| Crystal | Functional | Result |
|---|---|---|
| Tc(10-10) [P63/mmc]/Sr2In2O5(100) [Ima2] | r²SCAN+rVV10 | shortest distance across 1.94 Å; interface dipole -0.17 eV |
| W2C(101) [Pbcn]/MnTe(0001) [P63/mmc] | r²SCAN+rVV10 | shortest distance across 2.07 Å; interface dipole -0.85 eV |
| PaAs(100) [Fm-3m]/HgCdTe2(001) [P-4m2] [zincblende (100)] | r²SCAN+rVV10 | shortest distance across 3.05 Å; interface dipole -1.01 eV |
| ScRh3(110) [Pm-3m]/GdGaO3(001) [Pnma] | r²SCAN+rVV10 | shortest distance across 1.97 Å; interface dipole -0.34 eV |
| Nb2B3(010) [Cmcm]/HfZrO4(001) [P-1] [baddeleyite (001)] | r²SCAN+rVV10 | shortest distance across 1.98 Å; interface dipole -0.42 eV |
| Bi2Se3O10(110) [C2/c]/CaAl4O7(11-1) [C2/c] | r²SCAN+rVV10 | shortest distance across 1.83 Å |
| Pnma TiSi(210) on F-43m BAs(110) | r²SCAN+rVV10 | shortest distance across 2.10 Å; interface dipole -0.35 eV |
| LuIr2(100) [Fd-3m]/K3OI(100) [Pm-3m] | r²SCAN+rVV10 | shortest distance across 2.04 Å; interface dipole 2.73 eV |
| Ti6O(0001) [P-31c]/SnS2(0001) [P-3m1] | r²SCAN+rVV10 | shortest distance across 2.33 Å; interface dipole -1.06 eV |
| Pd(111) [Fm-3m]/Ta2O5(100) [C2/c] | r²SCAN+rVV10 | shortest distance across 2.11 Å; interface dipole 0.14 eV |
| Ag(100) [Fm-3m]/LaYO3(100) [Pnma] | r²SCAN+rVV10 | shortest distance across 2.34 Å; interface dipole 1.16 eV |
| YCu5(10-10) [P6/mmm]/TiO2(101) [I41/amd] | r²SCAN+rVV10 | shortest distance across 2.01 Å; interface dipole -1.55 eV |
| Nb3Te4(10-10) [P63/m]/B(01-12) [R-3m] | r²SCAN+rVV10 | shortest distance across 2.23 Å; interface dipole -0.89 eV |
| I-42d MgGeAs2(101) on I-42d MgGeP2(101), fit 2 | r²SCAN+rVV10 | shortest distance across 2.47 Å |
| FeNi(101) [P4/mmm]/KO(110) [Cmce] | r²SCAN+rVV10 | shortest distance across 1.88 Å; interface dipole 3.39 eV |
| NiSi2(111) [Fm-3m]/AgAuF4(112) [I4/mcm] | r²SCAN+rVV10 | shortest distance across 1.61 Å; interface dipole -2.23 eV |
| Im-3m Nb(110) on P31c Si3N4(10-10) | r²SCAN+rVV10 | shortest distance across 2.15 Å; interface dipole -1.16 eV |
| ThRh3(100) [Pm-3m]/Nd2O2Se(01-11) [P-3m1] | r²SCAN+rVV10 | shortest distance across 2.10 Å; interface dipole 1.48 eV |
| TmAu(111) [Pm-3m]/RbH(100) [Fm-3m] | r²SCAN+rVV10 | shortest distance across 2.22 Å; interface dipole 2.29 eV |
| P6422 TaSi2(0001) on R-3m Bi2Se3(0001) | r²SCAN+rVV10 | shortest distance across 2.60 Å; interface dipole -0.34 eV |
| CaMnO3(010) [Pnma]/NdAlO3(01-12) [R-3c] | r²SCAN+rVV10 | shortest distance across 1.75 Å |
| C(110) [Fd-3m]/Ge4As2Te7(0001) [R-3m] | r²SCAN+rVV10 | shortest distance across 2.11 Å |
| IrO2(100) [P42/mnm]/CaTiO3(001) [Pnma] | r²SCAN+rVV10 | shortest distance across 1.83 Å; interface dipole 1.60 eV |
| CuTe(001) [Pmmn]/ZrO2(001) [P42/nmc] | r²SCAN+rVV10 | shortest distance across 3.26 Å; interface dipole -0.26 eV |